With DFT-PBE, we obtain for orthorhombic ordered SnS0.5Se0.5 in Pmm2, no. 25 (same cell size and shape as Pb2SSe) a mean NN distance of 2.843 angstrom and an average Sn-site bond length (6 nearest neighbors) of 3.074 angstrom.